LiCa7Fe8Te8O48 [P1], element: Fe by PBEsol+U+V (U and V by linear response) => band gap by PBEsol+U+V 0.57 eV
tetragonal LiCa6Co(SeO3)8 [I-4], element: Co by PBEsol+U+V (U and V by linear response) => band gap by PBEsol+U+V 1.22 eV